PtAg3 (space group Pm-3m)
functional: GGA-PBEsol
remark: doubtful
DOS within ~0.4 eV of E_F: 0.305 states/eV per atom

Al3LaRu (space group #221)
functional: HSE06
DOS within ~0.4 eV of E_F: 0.211 states/eV per atom

Zr2Ti2IrCu (space group P4/mmm), 1 + 1 superlattice
functional: HISS
computed band gap: 0.00 eV

Sb3Te2 (space group #166)
functional: PET-OMat-S (machine-learned potential)
remark: doubtful: it relaxed to a cell whose proportions differ from the given one's by over 8%
formation energy from the elements: -0.06 eV/atom

manganese monoboride (MnB) (space group #141)
functional: r²SCAN
DOS within ~0.4 eV of E_F: 0.367 states/eV per atom
spin polarization near the Fermi level: 10.36 %
maximum local spin moment: 2.262 μ_B

Au2Bi2CaSr (space group #156), 2:2 superlattice
functional: HSE06
computed band gap: 0.00 eV

Au2Ti (space group #191)
functional: HSE06
remark: doubtful: it includes the strain energy of another functional's geometry
formation energy from the elements: -0.26 eV/atom

2H-copper gallium oxide (space group #194)
functional: HSE06
electron effective mass m*: 0.46 m0